At the r2SCAN+rVV10 level, the band of the O-H stretch of weakly hydrogen-bonded OH bonded to Si (the lower in wavenumber of 2 such; 2 modes per cell) at the reacting site before the step O-H* + HfCl4 → O-HfCl3* + HCl on α-cristobalite SiO₂(101) surface with 4.9 single silanol groups per nm² (cell area 1.6 nm²) (remark: such values missed their lab check in r2SCAN+rVV10; rough for a hydrogen-bonded group) shows an anharmonic vibrational frequency in the Morse approximation of 3499 cm⁻¹.